Simulation summary

We ran r2SCAN with HSE06 band edges on a N_O center in Al2Ge2O7 [C2/c] (site 8f at 0.1 0.08 0.1) and found that its (0/-1) charge transition level above the VBM is 2.81 eV and its (0/-1) charge transition level below the CBM is 2.82 eV.
We ran DFT-HSE06 on the (100) BiSc3S6 surface [P21/m] (top layer S, then Sc, S and S, from the bulk band edges) and found that its IP is 5.90 eV.
We ran r2SCAN+rVV10 on the (31-1) SbS2 surface [C2/m] (top layer S, then Sb, from the bulk band edges) and found that its electron affinity is 4.44 eV.
We ran r2SCAN+U on the (010) GaV3O8 surface [Cm] (top layer GaV3O8, then GaV3O8, from the bulk band edges) and found that its electron affinity is 5.02 eV.